Calculated properties

At the r2SCAN level, KCaP (space group P4/nmm) shows a magnetization M of 0.00 μB/atom.
According to r2SCAN, Nb4 Ni1 Si1 (space group No. 124) has a magnetization M of 0.00 μB/atom.
According to r2SCAN, hafnium indium carbide MAX phase has a magnetization M of 0.00 μB/atom.
According to r2SCAN, Li3LaSb2 (space group P-3m1) has a magnetization M of 0.00 μB/atom.
At the r2SCAN level, B2 Ir2 Mg1 (space group No. 139) shows a magnetization M of 0.00 μB/atom.
According to PBEsol, Pt3 Sc2 Si2 (space group No. 55) has a magnetization M of 0.00 μB/atom.
At the r2SCAN+rVV10 level, Lu1 Rb1 Se2 (space group No. 166) shows a magnetization M of 0.00 μB/atom.
According to LDA, Ce1 In1 (space group No. 123) has a magnetization M of 0.00 μB/atom.